Sb4SeS in P-3m1, #164 | r2SCAN+rVV10 | ρ: 6.021 g/cm3 | average nearest-neighbour interatomic distance: 2.839 Å | a-axis length: 4.086 Å | unit-cell parameter c: 22.82 Å | Sb-site bond distance averaged over the first neighbor shell: 2.973 Å
NbMnCdZnO6 in P1, #1, AFM, alternating (010) planes | DFT (r2SCAN) | ρ: 6.196 g/cm3 | average nearest-neighbour interatomic distance: 1.948 Å
Co2Pd3Ni in C2/m | DFT (PBEsol) | ρ: 10.79 g/cm3 | average nearest-neighbour interatomic distance: 2.586 Å | a-axis length: 8.187 Å | unit-cell parameter b: 3.737 Å | unit-cell parameter c: 5.213 Å | conventional unit cell angle β: 106.9 degrees
GePb5C5Sn in Pmm2, #25 | DFT (r2SCAN) | ρ: 8.810 g/cm3 | average nearest-neighbour interatomic distance: 2.324 Å | a-axis length: 3.785 Å | unit-cell parameter b: 3.788 Å | unit-cell parameter c: 16.93 Å | Pb-site bond distance averaged over the first neighbor shell: 2.316 Å
Al in P6/mmm, #191 | DFT (r2SCAN) | ρ: 2.453 g/cm3 | average nearest-neighbour interatomic distance: 2.759 Å | a-axis length: 2.759 Å | unit-cell parameter c: 2.770 Å | mean bond length between the Al site and its 8 nearest neighbours: 2.762 Å [experimental value: Al (phase not stated): density = 2.7 g/cm³ (4.2 K, 99.7% purity)]
L12 Pd3Cr, under biaxial strain of +0.8% in the (001) plane | DFT (r2SCAN) | ρ: 10.39 g/cm3 | average nearest-neighbour interatomic distance: 2.750 Å | d_min(Cr–first shell): 2.750 Å | maximum distance from Cr to its first-shell neighbors: 2.776 Å | lattice strain perpendicular to the (001) planes: -1.116 %
Ga3AuSc3Ge2 in P-62m, #189 | DFT (r2SCAN) | ρ: 7.024 g/cm3 | average nearest-neighbour interatomic distance: 2.676 Å | a-axis length: 6.787 Å | unit-cell parameter c: 4.067 Å | mean bond length between the Au site and its 9 nearest neighbours: 2.704 Å
Ni2PtTa in P4/mmm, #123 | DFT (r2SCAN) | ρ: 15.37 g/cm3 | average nearest-neighbour interatomic distance: 2.632 Å | a-axis length: 3.857 Å | unit-cell parameter c: 3.582 Å | mean bond length between the Pt site and its 12 nearest neighbours: 2.664 Å
Sb2Ga2PAs3 in F-43m, #216 | DFT (r2SCAN) | ρ: 4.785 g/cm3 | average nearest-neighbour interatomic distance: 2.537 Å | a-axis length: 12.10 Å | mean bond length between the Sb site and its 4 nearest neighbours: 2.731 Å
In2CuPtLa in P4/nmm, #129 | DFT (PBEsol) | ρ: 9.607 g/cm3 | average nearest-neighbour interatomic distance: 2.769 Å | a-axis length: 4.438 Å | unit-cell parameter c: 11.01 Å | mean bond length between the Cu site and its 4 nearest neighbours: 2.568 Å
MgCd4S4Te in Imm2, #44 | DFT (PBEsol) | ρ: 4.663 g/cm3 | average nearest-neighbour interatomic distance: 2.539 Å | a-axis length: 4.224 Å | unit-cell parameter b: 4.224 Å | unit-cell parameter c: 29.13 Å | mean bond length between the Mg site and its 4 nearest neighbours: 2.462 Å
CoCu4Ru3 in Amm2, #38 | DFT (r2SCAN) | ρ: 10.44 g/cm3 | average nearest-neighbour interatomic distance: 2.573 Å | a-axis length: 4.214 Å | unit-cell parameter b: 5.183 Å | unit-cell parameter c: 8.976 Å | mean bond length between the Cu site and its 12 nearest neighbours: 2.587 Å
SnCo7 in Fm-3m, #225 | DFT (PBEsol) | ρ: 9.601 g/cm3 | average nearest-neighbour interatomic distance: 2.533 Å | a-axis length: 7.163 Å | mean bond length between the Co site and its 12 nearest neighbours: 2.533 Å
In2GeF6 in C2/m, #12 | DFT (PBEsol) | ρ: 4.589 g/cm3 | average nearest-neighbour interatomic distance: 1.971 Å | a-axis length: 6.502 Å | unit-cell parameter b: 7.397 Å | unit-cell parameter c: 6.643 Å | conventional unit cell angle β: 109.4 degrees
BiY2Te in Fd-3m, #227 | DFT (r2SCAN) | ρ: 7.003 g/cm3 | average nearest-neighbour interatomic distance: 3.117 Å | a-axis length: 12.50 Å
NiMn3Si4 in R3, #146 | DFT (PBEsol) | ρ: 6.299 g/cm3 | average nearest-neighbour interatomic distance: 2.274 Å | a-axis length: 6.291 Å | unit-cell parameter c: 7.748 Å | mean bond length between the Mn site and its 13 nearest neighbours: 2.549 Å
Mo2SSeTe2 in P3m1, #156 | r2SCAN+rVV10 | ρ: 6.928 g/cm3 | average nearest-neighbour interatomic distance: 2.591 Å | a-axis length: 3.384 Å | unit-cell parameter c: 13.49 Å | mean bond length between the Mo site and its 6 nearest neighbours: 2.601 Å
La3Ru2Al3 in C2/m | DFT (r2SCAN) | ρ: 6.086 g/cm3 | average nearest-neighbour interatomic distance: 2.736 Å | a-axis length: 16.11 Å | unit-cell parameter b: 4.690 Å | unit-cell parameter c: 5.103 Å | conventional unit cell angle β: 97.82 degrees
Al5N3As2 in Cm | DFT (r2SCAN) | ρ: 3.781 g/cm3 | average nearest-neighbour interatomic distance: 2.013 Å | a-axis length: 11.28 Å | unit-cell parameter b: 3.448 Å | unit-cell parameter c: 8.554 Å | conventional unit cell angle β: 120.4 degrees
Ga4Cd3PtSr2 in P-4m2, #115 | DFT (r2SCAN) | ρ: 7.229 g/cm3 | average nearest-neighbour interatomic distance: 2.822 Å | a-axis length: 4.527 Å | unit-cell parameter c: 11.05 Å | Cd-site bond distance averaged over the first neighbor shell: 2.694 Å
La2ZnPtO6 in R-3 | DFT (PBEsol) | ρ: 8.543 g/cm3 | average nearest-neighbour interatomic distance: 2.089 Å | a-axis length: 5.701 Å | unit-cell parameter c: 13.14 Å | shortest Pt nearest-neighbor distance: 2.014 Å
PbZnSeTe in P3m1, #156 | DFT (r2SCAN) | ρ: 5.949 g/cm3 | average nearest-neighbour interatomic distance: 2.673 Å | a-axis length: 4.277 Å | unit-cell parameter c: 25.33 Å | mean bond length between the Pb site and its 4 nearest neighbours: 3.067 Å
Cd3Ir2Sc3 in P-62m, #189 | DFT (r2SCAN) | ρ: 9.157 g/cm3 | average nearest-neighbour interatomic distance: 2.822 Å | a-axis length: 7.511 Å | unit-cell parameter c: 3.179 Å | mean bond length between the Cd site and its 12 nearest neighbours: 3.094 Å
Cu3AgMo2Ni2 in P4mm, #99 | DFT (r2SCAN) | ρ: 9.733 g/cm3 | average nearest-neighbour interatomic distance: 2.564 Å | a-axis length: 2.638 Å | unit-cell parameter c: 14.90 Å | Ni-site bond distance averaged over the first neighbor shell: 2.704 Å
SrSc2ZrO6 in P4/mmm | hybrid DFT (HSE06) | ρ: 4.845 g/cm3 | average nearest-neighbour interatomic distance: 2.124 Å | a-axis length: 3.928 Å | unit-cell parameter c: 8.102 Å | mean bond length between the Zr site and its 12 nearest neighbours: 2.613 Å
ZnCdHgSe3 in Imm2, #44 | DFT (PBEsol) | ρ: 6.447 g/cm3 | average nearest-neighbour interatomic distance: 2.551 Å | a-axis length: 4.193 Å | unit-cell parameter b: 4.199 Å | unit-cell parameter c: 18.00 Å | mean bond length between the Hg site and its 4 nearest neighbours: 2.647 Å
Co4TaTi3Ge4 in Pmm2, #25 | DFT (PBEsol) | ρ: 8.779 g/cm3 | average nearest-neighbour interatomic distance: 2.531 Å | a-axis length: 3.415 Å | unit-cell parameter b: 3.788 Å | unit-cell parameter c: 12.44 Å | mean bond length between the Ge site and its 12 nearest neighbours: 2.719 Å
Ni2SSe in Cmmm, #65 | DFT (r2SCAN) | ρ: 5.546 g/cm3 | average nearest-neighbour interatomic distance: 2.255 Å
Mn3CrW2 in R-3m, #166 | DFT (PBEsol) | ρ: 13.27 g/cm3 | average nearest-neighbour interatomic distance: 2.464 Å | a-axis length: 4.721 Å | unit-cell parameter c: 11.37 Å | mean bond length between the W site and its 16 nearest neighbours: 2.783 Å
MnLaBaO4 in I4mm, #107 | DFT (r2SCAN) | ρ: 6.538 g/cm3 | average nearest-neighbour interatomic distance: 2.173 Å | a-axis length: 3.917 Å | unit-cell parameter c: 13.08 Å | mean bond length between the Mn site and its 5 nearest neighbours: 1.977 Å
kesterite Cu2ZnSiS4 in I-4 | hybrid DFT (HSE06) | ρ: 3.950 g/cm3 | average nearest-neighbour interatomic distance: 2.215 Å | a-axis length: 5.315 Å | unit-cell parameter c: 10.38 Å | mean bond length between the Si site and its 4 nearest neighbours: 2.143 Å [experimental value: Cu2ZnSiS4 (α, orthorhombic): density = 3.94 g/cm³ (experimental density)]
PdYP in P-6m2, #187 | DFT (r2SCAN) | ρ: 6.625 g/cm3 | average nearest-neighbour interatomic distance: 2.607 Å | a-axis length: 4.120 Å | unit-cell parameter c: 3.859 Å | mean bond length between the Pd site and its 3 nearest neighbours: 2.379 Å